We ran isotropic Eliashberg theory in r2SCAN on LaRe$_2$Si$_2$ [Imma, no. 74] and found that its superconducting temperature by isotropic Eliashberg theory is 0.0 K.
When triclinic Cs3GaWO6 [P-1] is calculated with DFT-r2SCAN, the volume is 24.2 Å³/atom.